Calculated properties

InGaZnO4 (amorphous, quench rate = 3 K/ps), O atom (bonded to 1 In, 1 Ga and 1 Zn; to 2 In, 1 Ga and 1 Zn without the defect; 3.75 Å from the defect) at an O vacancy holding one H (charge -1; as H on metal; the missing O was bonded to 2 In, 1 Ga and 1 Zn; nearest metals Zn at 1.7 Å, Ga at 1.7 Å, In at 2.0 Å, In at 2.3 Å and Zn at 3.2 Å) | HSE06 on r2SCAN geometries (remark: such values missed their lab check; a learned potential made the glass; it may ionize in a larger cell; metals trap two of the electrons, and in HSE06 such forms are almost never as stable as charge +1) | oxygen-17 quadrupolar coupling C_Q: 4.38 MHz